{"compound": "monoclinic AlGaP2O8", "space_group": "C2, monoclinic", "method": "GGA-PBE", "remark": "doubtful: it includes the strain energy of another functional's geometry", "energy of mixing from GaPO4 and AlPO4 in the C2221 structure [meV/atom]": -0.221}